DFT results

Calculations on a 4-atom Ag cluster on Ru(0001), with a quarter layer of O in hcp hollows (2×2) (lowest form found, unreacted with the surface) with RPBE (remark: the same calculation in r2SCAN+rVV10 missed its lab check) yield a binding energy per atom against isolated adatoms (positive if bound) of 0.06 eV, an energy to detach one atom as an isolated adatom of 0.04 eV, an energy per atom relative to the bulk metal of 0.27 eV, a binding energy per atom against free atoms (positive if bound) of 1.74 eV and an energy to split into adsorbed clusters of 2 and 2 atoms of 0.24 eV.

With PBEsol, we obtain for magnesium cluster containing 3 atoms, supported on tungsten(110) (most stable cluster geometry obtained, surface reaction not included) (remark: the same calculation in r2SCAN+rVV10 missed its lab check; a much lower form may have been missed) a binding energy per atom against isolated adatoms (positive if bound) of 0.05 eV, an energy to detach one atom as an isolated adatom of 0.10 eV, an energy per atom relative to the bulk metal of -0.61 eV and a binding energy per atom against free atoms (positive if bound) of 2.32 eV.

With PBEsol, we obtain for Ru_6/O-TiN(111) (full O layer on the next N sites) (most stable cluster geometry obtained, surface reaction not included) (remark: the same calculation in r2SCAN+rVV10 missed its lab check; an idealized termination) a binding energy per atom against isolated adatoms (positive if bound) of 1.40 eV, an energy to detach one atom as an isolated adatom of 3.07 eV, an energy per atom relative to the bulk metal of 2.65 eV, a binding energy per atom against free atoms (positive if bound) of 5.11 eV and an energy to split into adsorbed clusters of 3 and 3 atoms of 7.38 eV.

With PBEsol, we obtain for a 3-atom Ru cluster on bare GaAs(110) (lowest form found, including any reaction with the surface) (remark: the same calculation in r2SCAN+rVV10 missed its lab check; an atom lies within the surface; it reacts with the surface, and a lower structure may well be missing) a binding energy per atom against isolated adatoms (positive if bound) of 1.08 eV, an energy per atom relative to the bulk metal of 1.17 eV and a binding energy per atom against free atoms (positive if bound) of 6.60 eV.